## Ga2SbS4 (I4/m), +2.4% biaxial strain in the (001) plane, other dimensions held
DFT (r2SCAN) results
E(ε) − E(0): 3.580 meV atom⁻¹
mean in-plane normal stress in the tension-positive convention: 0.847 GPa

## tetragonal GeSi3 (I-42d, tetragonal), ε_[100] = -1.5%, uniaxial
DFT (LDA) results
E(ε) − E(0): 1.672 meV atom⁻¹
applied uniaxial stress (σ > 0 for tension): -1.732 GPa

## orthorhombic Sc2SrO4 (Ama2, orthorhombic), biaxially strained by +1% in the (010) plane, cell otherwise fixed
r2SCAN+SOC results
E(ε) − E(0): 1.353 meV atom⁻¹
mean in-plane normal stress in the tension-positive convention: 1.253 GPa

## β-V2O5 (P21/m), -2.4% biaxial strain in the (001) plane
r2SCAN+D3(BJ) results
E(ε) − E(0): 11.45 meV atom⁻¹
mean in-plane normal stress in the tension-positive convention: -6.839 GPa